{"formula": "ZnO", "case": "Os-for-Zn substitution, charge +3, spin 1/2, about Cs symmetry, nucleus: Os with 5 O at 1.79 to 2.07 Å, part of the defect and with the most spin", "xc": "DD-PBE0 on HSE06 geometries", "net spin on the atom (in its Voronoi cell) [electrons]": 0.694}